Computed values

formula & symmetry & system & method & remark & result \\
\hline
GaAlP$_{2}$ & R$\bar{3}$m & - & SOGGA & without LO-TO splitting & highest-frequency Γ mode without LO–TO splitting 469 cm⁻¹ \\
Hf$_{3}$W$_{3}$Ge$_{2}$Si & P$\bar{6}$2m & constrained to the Ti$_{3}$W$_{3}$Ge$_{2}$Si lattice & DFT (PBEsol) & - & D(E) averaged from about 0.2 eV below to about 0.2 eV above E$_{F}$ 0.820 states/eV per atom \\
Cu$_{2}$InGaSe$_{4}$ & I$\bar{4}$ & - & HSE06 hybrid DFT & - & calculated minimum direct energy gap 1.098 eV \\
Ti$_{2}$Al & P6$_{3}$/mmc & - & HSE06 hybrid DFT & - & average volume per atom 16.3 Å^3/atom \\